DFT results

## InGaZnO4 in a low-density amorphous state at 4.75 g/cm³, O atom (bonded to 1 In, 1 Ga and 1 Zn; 3.90 Å from the defect) at an O vacancy holding one H (charge +1; as H on metal; the missing O was bonded to 1 In and 2 Ga; nearest metals In at 2.0 Å, Ga at 2.7 Å, Ga at 2.9 Å, Zn at 3.2 Å and Zn at 3.3 Å)
LAK on r2SCAN geometries results
remark: such values missed their lab check; a learned potential made the glass; includes a lasting rearrangement of the glass
¹⁷O quadrupole coupling constant (C_Q): 4.23 MHz